{"formula": "MgSbTe2Cl", "sg": "C2/m", "xc": "DFT-r2SCAN", "mean distance d_avg of the 2 nearest atoms from the Cl site [Å]": 2.596}